Calculated properties

| Compound | Case | Method | Remark | D_0 [eV] |
|---|---|---|---|---|
| reaction GeOCl(g) → GeCl(g) + O(g) | - | ωB97M-V//ωB97X-D3(BJ) | not checked against measurements | 3.94 |
| gas-phase dissociation P2 → P + P | parent molecule: diphosphorus | B2GP-PLYP-D3(BJ)//ωB97X-D3(BJ) | not checked against measurements | 4.87 |
| reaction RhH(CO)₃(g) → Rh(CO)₃(g) + H(g) | - | r2SCAN-D4//ωB97X-D3(BJ) | not checked against measurements | 2.96 |
| cleavage of the AlF–NH₂ bond in gas-phase AlF(NH₂) | - | CCSD(T)//ωB97X-D3(BJ) | not checked against measurements | 2.33 |
| the gas-phase dissociation PH(NH2) → PH + NH2 | - | ωB97M-V//ωB97X-D3(BJ) | not checked against measurements; a structure keeps a stray imaginary mode | 3.39 |
| gas-phase dissociation MoCl3(NMe2) → MoCl2(NMe2) + Cl | - | ωB97M-V//ωB97X-D3(BJ) | not checked against measurements | 3.38 |
| gas-phase dissociation Zr(iPr)(OMe)3 → Zr(iPr)(OMe)2 + OCH3 | - | ωB97M-V//ωB97X-D3(BJ) | not checked against measurements | 5.04 |
| cleavage of the FeF₂–CO bond in gas-phase FeF₂(CO) | - | B2GP-PLYP-D3(BJ)//ωB97X-D3(BJ) | not checked against measurements | 0.42 |